Calculated properties

At the r2SCAN+rVV10 level, Hf(NEtMe)4 adsorbed on Si0.5Ge0.5(100), with OH on each dimer's Si and H on its Ge, on alternate sides of the row (adsorbed as the whole molecule, 0.41 per square nanometre) (remark: one random arrangement of the alloy; at best metastable, as a reacted form is lower in r2SCAN+rVV10) shows a d_min(H···N) for O-H···N hydrogen bonds donated by the surface of 1.82 Å, a largest Hf-N bond length change upon adsorption of 0.048 Å and a largest C-N bond length change upon adsorption of 0.022 Å.